DFT results

formula	space group	case	method	result
Nd$_4$Cu$_5$O$_{11}$	#12	-	r2SCAN+U	enthalpy of formation -2.24 eV/atom
Mg$_3$NiO$_4$	#139	-	DFT-PBEsol	maximum atomic magnetic moment μ$_{max}$ 1.34 μ_B; saturation magnetic polarisation J$_s$ 0.00 T; energy by which FM order is favored over the best competing order -268 meV per magnetic atom
Ag2CuAsS4	I-42m	(102) surface	r2SCAN+rVV10	surface energy per unit area 0.46 J/m2
Rb2HgP	P63/mmc	-	r2SCAN+rVV10	bulk elastic modulus 19 GPa